Computed values

CaZnO2 in I41/amd was studied in HSE06, where its computed energy band gap equals 4.06 eV.